DFT results

At the DFT (r2SCAN) level, tetragonal SrAuZn2Sn (#107) shows an average atomic basin volume of strontium from Bader analysis of 19.8 Å^3, an average atomic basin volume of gold from Bader analysis of 28.8 Å^3, an average atomic basin volume of zinc from Bader analysis of 17.5 Å^3 and an average atomic basin volume of tin from Bader analysis of 29.8 Å^3. At the DFT (r2SCAN) level, Y3AgIn3Ge2 (P-62m) shows an average atomic basin volume of yttrium from Bader analysis of 17.2 Å^3, an average atomic basin volume of silver from Bader analysis of 22.3 Å^3, an average atomic basin volume of indium from Bader analysis of 24.7 Å^3 and an average atomic basin volume of germanium from Bader analysis of 28.7 Å^3. At the DFT (r2SCAN) level, Rh2MnSi (P4/mmm) shows an average atomic basin volume of rhodium from Bader analysis of 16.0 Å^3, an average atomic basin volume of manganese from Bader analysis of 9.5 Å^3 and an average atomic basin volume of silicon from Bader analysis of 11.5 Å^3. At the DFT (r2SCAN) level, tetragonal NiPd3Cu4 (#123) shows an average atomic basin volume of nickel from Bader analysis of 11.2 Å^3, an average atomic basin volume of palladium from Bader analysis of 15.5 Å^3 and an average atomic basin volume of copper from Bader analysis of 10.9 Å^3. According to DFT (r2SCAN), orthorhombic La2RhSn4 (#38) has an average atomic basin volume of lanthanum from Bader analysis of 24.2 Å^3, an average atomic basin volume of rhodium from Bader analysis of 22.7 Å^3 and an average atomic basin volume of tin from Bader analysis of 29.6 Å^3. According to r²SCAN+rVV10, trigonal FrInBr3 (#147) has an average atomic basin volume of francium from Bader analysis of 44.0 Å^3, an average atomic basin volume of indium from Bader analysis of 22.0 Å^3 and an average atomic basin volume of bromine from Bader analysis of 42.2 Å^3. According to DFT (r2SCAN), cubic CuPt2Se4 (#227) has an average atomic basin volume of copper from Bader analysis of 16.2 Å^3, an average atomic basin volume of platinum from Bader analysis of 17.8 Å^3 and an average atomic basin volume of selenium from Bader analysis of 23.0 Å^3. At the DFT (r2SCAN) level, Sr6SnO8 (Fm-3m) shows an average atomic basin volume of strontium from Bader analysis of 17.4 Å^3, an average atomic basin volume of tin from Bader analysis of 10.6 Å^3 and an average atomic basin volume of oxygen from Bader analysis of 17.6 Å^3.